At the r2SCAN+rVV10 level, a free-standing (112) film of 8 cation layers cut from tetragonal (P42/nmc) Hf0.5Zr0.5O2 (indexed on a 3.6 × 3.6 × 5.2 Å cell, Hf and Zr in alternate planes, with 1 × (O replaced by 2 Cl) on each face per 37 Å² cell) (remark: not checked against measurements; it may have no barrier to the lower form; only metastable) shows an effective coordination number in cation layer 7, counted from the surface with the higher vacuum level of 6.1 and an effective coordination number in cation layer 8, counted from the surface with the higher vacuum level of 5.8.